Simulation summary

Task: estimate the DFT-LDA result for ReVHf in Imma.
Answer: density of states within about 0.2 eV of the Fermi energy 0.524 states/eV per atom